DFT results

PW6B95-D3(BJ)//ωB97X-D3(BJ) gives the reactant complex of the gas-phase ligand exchange SiH(CH3)2(N(CH3)2) + Al(CH3)3 → Si(CH3)3(N(CH3)2) + AlH(CH3)2 (total electron spin 0) (remark: not checked against measurements) an enthalpy at 298 K relative to the separated reactants of -98.8 kJ/mol.
PBEsol at r2SCAN's lattice predicts that Si on Zr's site next to interstitial O in monoclinic ZrO2 in P21/c (charge +1, at a 3-fold site of O, C1 symmetry, local vibrational mode: the only one, mainly a stretch of O-O) (remark: its lab check passed, but had no case like this) has a harmonic wavenumber of 1040 cm-1.
HSE06 (relaxed in HSE06) + transition-state theory with r2SCAN prefactors predicts that interstitial H in amorphous In-Ga-Zn-O with an In:Ga:Zn atomic ratio of 3:1:1 (168-atom model no. 8) (remark: a learned potential made the glass; the activation energy is too high, to judge by measurements) has a log10 of the diffusivity's Arrhenius prefactor in cm²/s (charge +1, 100 to 400 °C) of -0.3.
transition-state theory on r2SCAN+rVV10 gives the etch step (*O)2SiF(OH) + HCl(g) → (*O)2SiClF + H2O(g) (HCl replacing OH) on amorphous SiO₂ surface with 4.1 OH nm⁻² (Si site, starting bonds (Å): F 1.59, O 1.59, O 1.61, O 1.63, cell 1.45 nm²) (remark: this method missed its lab check on barriers; one patch of a glass that a learned potential made; one site of one small amorphous model; the reference surface relaxed to a lower form; the surface is metastable, as it has a lower form) a log10 of the rate constant of crossing the barrier in s⁻¹ (from the adsorbed state, 25 °C) of -3.9, a log10 of the rate constant of crossing the barrier in s⁻¹ (from the adsorbed state, 250 °C) of 2.9 and a log10 of the rate constant of crossing the barrier in s⁻¹ (from the adsorbed state, 600 °C) of 6.5.
HSE06 on r2SCAN+rVV10 geometries predicts that wurtzite GaN with Li on 8.33% of the cation sites and Ti on 16.7% of the cation sites (stress-free, one quasi-random Ga36Ti8Li4N48 cell) (remark: this method missed its lab check) has a theoretical band gap (counting any defect levels) of 2.14 eV.
r2SCAN on HSE06 geometries predicts that a Cr-on-Mg substitution in magnesia (charge 0, spin 2, about D4h symmetry, nucleus: Cr with 6 O at 2.07 to 2.20 Å, part of the defect and with the most spin) (remark: not checked against measurements) has a quadrupole coupling eQVzz/h of ⁵³Cr of -34.5 MHz.
r2SCAN gives an O atom (bonded to 2 Ga and 1 Zn at 1.83 to 1.88 Å) in amorphous Ga-Zn-O with Ga:Zn = 1:2 (defect-free quenched configuration #5) (remark: such values missed their lab check; a learned potential made the glass) a quadrupole coupling C_Q of ¹⁷O of 5.79 MHz and a field-gradient asymmetry η of 0.54.
RPBE ΔSCF on r2SCAN+rVV10 geometries predicts that a surface Ti atom (bonded to 5 N, and to Co and C of the adsorbate; 0.3 Å above the adsorbate-free surface's top heavy atom) beside the adsorbed product of the step CoCp(CO)2 → Co(C5H5)(CO)* + CO* on bare TiN(100) (coverage 0.86 per nm²) (remark: its lab check passed, but had no case like this; the product may have lower forms) has a core-level Ti 2p3/2 binding-energy shift (relative to the substrate's own line) of 0.30 eV.